CaNi6Ge4 (#187), (20-21) facet by the study of adsorption in HSE06 (starting from r2SCAN's structures) → DFT-HSE06 adsorption energy of atomic hydrogen -0.85 eV, E_ads of CO (HSE06) -2.069 eV, atomic hydrogen adsorption energy minus CO adsorption energy with the HSE06 hybrid functional 1.22 eV
Ti5In2Sb (#140), (1 1 0) facet by the study of adsorption in HSE06 (starting from r2SCAN's structures) → DFT-HSE06 adsorption energy of atomic hydrogen -0.727 eV
BaCu2Zn3 (#191), (11-21) facet by the study of adsorption in HSE06 (starting from r2SCAN+rVV10's structures) → DFT-HSE06 adsorption energy of atomic hydrogen -0.256 eV
anti-NiAs-type niobium nitride, (10-10) facet by the study of adsorption in HSE06 (starting from r2SCAN's structures) → DFT-HSE06 adsorption energy of atomic hydrogen -1.04 eV, DFT-HSE06 adsorption energy of atomic sulfur -2.95 eV, E_ads(H) − E_ads(S) (HSE06) 1.91 eV